DFT results

Q: What does r²SCAN+rVV10 give for AgAlHg2Te4 (I-42m, tetragonal)?
A: The avg. Bader vol. (Ag) is 25.5 Å^3, the avg. Bader vol. (Hg) is 29.3 Å^3, the avg. Bader vol. (Al) is 8.7 Å^3 and the avg. Bader vol. (Te) is 41.6 Å^3.

Q: What does r²SCAN+rVV10 give for Ba3Sb4Tl4 (Immm, orthorhombic)?
A: The avg. Bader vol. (Ba) is 30.0 Å^3, the avg. Bader vol. (Tl) is 31.6 Å^3 and the avg. Bader vol. (Sb) is 41.2 Å^3.

Task: estimate the r2SCAN result for InMn8Ti3 (Cm, monoclinic).
Answer: avg. Bader vol. (Ti) 11.9 Å^3, avg. Bader vol. (Mn) 15.3 Å^3 and avg. Bader vol. (In) 20.1 Å^3

Task: estimate the r2SCAN result for Ge4Ni15Zn (P4/mmm, tetragonal).
Answer: avg. Bader vol. (Ni) 10.7 Å^3, avg. Bader vol. (Zn) 10.4 Å^3 and avg. Bader vol. (Ge) 12.3 Å^3

Q: What does r2SCAN give for IrTm3 (Pnma, orthorhombic)?
A: The avg. Bader vol. (Tm) is 21.4 Å^3 and the avg. Bader vol. (Ir) is 36.4 Å^3.

Q: What does r²SCAN+rVV10 give for Cs2PuS6Y2 (C2/m, monoclinic)?
A: The avg. Bader vol. (Cs) is 37.3 Å^3, the avg. Bader vol. (Y) is 14.5 Å^3, the avg. Bader vol. (Pu) is 18.8 Å^3 and the avg. Bader vol. (S) is 33.4 Å^3.

Task: estimate the r2SCAN result for EuNiSi2 (Cmcm).
Answer: avg. Bader vol. (Eu) 17.8 Å^3, avg. Bader vol. (Ni) 14.9 Å^3 and avg. Bader vol. (Si) 17.9 Å^3

Task: estimate the r2SCAN result for CSnTi2 MAX phase (P63/mmc, hexagonal).
Answer: avg. Bader vol. (Ti) 9.9 Å^3, avg. Bader vol. (Sn) 25.9 Å^3 and avg. Bader vol. (C) 13.9 Å^3

Task: estimate the r²SCAN+U result for VO2 (C2/m).
Answer: avg. Bader vol. (V) 7.1 Å^3 and avg. Bader vol. (O) 13.1 Å^3

Task: estimate the r2SCAN result for K2Mg3P4Si (C222, orthorhombic).
Answer: avg. Bader vol. (K) 23.5 Å^3, avg. Bader vol. (Mg) 6.3 Å^3, avg. Bader vol. (Si) 10.9 Å^3 and avg. Bader vol. (P) 41.4 Å^3

Q: What does r²SCAN+rVV10 give for BBr3Tl (P21/c, monoclinic)?
A: The avg. Bader vol. (Tl) is 30.6 Å^3, the avg. Bader vol. (B) is 5.6 Å^3 and the avg. Bader vol. (Br) is 33.0 Å^3.

Task: estimate the r2SCAN result for ScTaB3 (Cmcm).
Answer: avg. Bader vol. (Sc) 8.9 Å^3, avg. Bader vol. (Ta) 13.5 Å^3 and avg. Bader vol. (B) 9.9 Å^3

Q: What does r2SCAN give for ScHfCuZn (P4mm)?
A: The avg. Bader vol. (Sc) is 11.8 Å^3, the avg. Bader vol. (Hf) is 16.1 Å^3, the avg. Bader vol. (Cu) is 20.5 Å^3 and the avg. Bader vol. (Zn) is 21.5 Å^3.

Q: What does r2SCAN give for TiO2 (C2/m)?
A: The avg. Bader vol. (Ti) is 6.9 Å^3 and the avg. Bader vol. (O) is 13.0 Å^3.

Task: estimate the r2SCAN result for Ag5F8Li3 (R-3m, rhombohedral).
Answer: avg. Bader vol. (Li) 3.1 Å^3, avg. Bader vol. (Ag) 17.0 Å^3 and avg. Bader vol. (F) 12.8 Å^3

Q: What does r2SCAN give for La2O6PdSc (C2/m, monoclinic)?
A: The avg. Bader vol. (La) is 18.4 Å^3, the avg. Bader vol. (Pd) is 12.2 Å^3, the avg. Bader vol. (Sc) is 8.0 Å^3 and the avg. Bader vol. (O) is 12.6 Å^3.

Q: What does r²SCAN+U+rVV10 give for Co2InBr8 (C2/m)?
A: The avg. Bader vol. (Co) is 13.5 Å^3, the avg. Bader vol. (In) is 15.4 Å^3 and the avg. Bader vol. (Br) is 35.2 Å^3.

Q: What does r²SCAN+rVV10 give for AsLa6Se5 (C2/m, monoclinic)?
A: The avg. Bader vol. (La) is 23.4 Å^3, the avg. Bader vol. (As) is 34.4 Å^3 and the avg. Bader vol. (Se) is 33.0 Å^3.

Q: What does r2SCAN give for Ni3RhSn4Sr2 (P-4m2, tetragonal)?
A: The avg. Bader vol. (Sr) is 18.6 Å^3, the avg. Bader vol. (Ni) is 18.0 Å^3, the avg. Bader vol. (Rh) is 22.6 Å^3 and the avg. Bader vol. (Sn) is 24.2 Å^3.

Task: estimate the r2SCAN result for Ge2Pd3Sc (C2/m, monoclinic).
Answer: avg. Bader vol. (Sc) 12.1 Å^3, avg. Bader vol. (Pd) 18.4 Å^3 and avg. Bader vol. (Ge) 16.5 Å^3

Task: estimate the r²SCAN+rVV10 result for PbS2Sn (Pmc21, orthorhombic).
Answer: avg. Bader vol. (Pb) 24.0 Å^3, avg. Bader vol. (Sn) 23.1 Å^3 and avg. Bader vol. (S) 26.9 Å^3

Task: estimate the r²SCAN+U+rVV10 result for Cr3F8In2 (P-1, triclinic).
Answer: avg. Bader vol. (In) 31.4 Å^3, avg. Bader vol. (Cr) 11.1 Å^3 and avg. Bader vol. (F) 14.9 Å^3

Q: What does r²SCAN+U give for CoO6RuSr2 (C2/m, monoclinic)?
A: The avg. Bader vol. (Sr) is 15.4 Å^3, the avg. Bader vol. (Co) is 7.4 Å^3, the avg. Bader vol. (Ru) is 9.5 Å^3 and the avg. Bader vol. (O) is 12.0 Å^3.

Q: What does r²SCAN+rVV10 give for CaHf3Se8Ti (R-3m, rhombohedral)?
A: The avg. Bader vol. (Ca) is 13.5 Å^3, the avg. Bader vol. (Hf) is 13.2 Å^3, the avg. Bader vol. (Ti) is 10.8 Å^3 and the avg. Bader vol. (Se) is 33.0 Å^3.